1. O vacancy with added Cl near the interface of orthorhombic Hf0.5Zr0.5O2(100) on amorphous Al2O3, in the amorphous Al2O3, 0.7 Å away from interface 1: HSE (remark: one site in one model; shallow levels aren't counted) stable charge across the gap of orthorhombic Hf0.5Zr0.5O2 1 e
2. an O vacancy with added F near the interface of orthorhombic Hf0.5Zr0.5O2(100) on amorphous SiO2, 0.3 Å into the orthorhombic Hf0.5Zr0.5O2 from interface 2: HISS (remark: one site in one model; shallow levels aren't counted; the defect moves or rebonds away from this site; includes a wider rearrangement of the stack) stable charge across the gap of orthorhombic Hf0.5Zr0.5O2 1 e